Simulation summary

r2SCAN gives an O atom (bonded to 1 H at 0.99 Å, 1 Ti at 2.04 Å and 2 Hf at 2.25 to 2.51 Å; bonded to the added H; 2.2 Å into the monoclinic HfO2(010) from the electrode's outer plane) at interstitial H (2.1 Å into the monoclinic HfO2(010) from the electrode's outer plane) in a stack of MIM structure with a monoclinic HfO2(010) dielectric, TiN(001) electrodes and 7.5 × 10¹⁴ cm⁻² of excess O (remark: one small model of the interface) a ground-state atoms-in-molecules (AIM) charge on O of -1.30 e and a number of extra electrons on the core-ionised atom in bands within approximately 1 eV of the Fermi level of 0.00.
r²SCAN with half a core hole predicts that an O atom (neighbours Ga at 1.83 Å (which has 4 O), Ga at 1.90 Å (3 O), Zn at 1.99 Å (4 O); 3.01 Å from the defect) at an O vacancy (charge 0; the missing O was bonded to 2 Ga and 1 Zn; nearest metals Ga at 1.6 Å, Ga at 1.8 Å, Zn at 2.5 Å, Ga at 3.0 Å and Ga at 3.3 Å) in amorphous Ga-Zn oxide (Ga:Zn = 5:1) (1 eV broadening, energy scale calibrated to ZnO's measured peak) (remark: not checked against measurements; a learned potential made the glass) has a X-ray absorption cross-section σ at O K-edge peak 1 of 3 of 1.02 Mb, an oxygen K-edge photoabsorption cross section at peak 2 of 3 of 0.82 Mb and a σ_peak (O K-edge XAS, peak 3 of 3) of 0.69 Mb.
r2SCAN predicts that a vanadium-for-gallium substitution in GaAs (lowest-energy configuration for each charge state) has a min eig(P_ij), elastic dipole tensor, q = -1, E_F − E_VBM = 0 (positive for expansion) of 0.5 eV, an elastic dipole P_mid (intermediate eigenvalue, positive for outward expansion of the crystal), charge -1, E_F = VBM of 0.5 eV and a largest principal value of the elastic dipole tensor in charge state -1 with the Fermi level at the VBM (positive for lattice expansion) of 4.4 eV.
rev-vdW-DF2 gives the reaction Ir(Me-amd)(CO)2* → Ir(CO)2* + Me-amd* on Ir(111) precovered with 23.0 B per nm² (1.61 nm² cell, Me-amd: N,N'-dimethylacetamidinate) (remark: this method missed its lab check on clean surfaces' barriers; the layer has a lower arrangement that the search missed; the barrier may be far too high, as the path may not begin at the reactant's lowest pose; the search may have missed a lower arrangement of the layer; DFT didn't follow the whole path; it binds differently on the clean surface) a ΔE_a,app (covered − clean), with gas-phase reference states of 1.09 eV.